First-principles data

Within harmonic transition-state theory on rev-vdW-DF2, the elementary step CHCHCHCHC* + O* → CCHCHCHC* + OH* on Ru(10-15) (remark: this method missed its lab check on barriers) is found to have a log10 of the forward rate constant in s⁻¹ (200 °C, per site at unit coverages) of -2.0, a log10 of the forward rate constant in s⁻¹ (300 °C, per site at unit coverages) of 0.6, a log10 of the forward rate constant in s⁻¹ (400 °C, per site at unit coverages) of 2.4 and a log10 of the backward rate constant in s⁻¹ (300 °C, per site at unit coverages) of -2.3.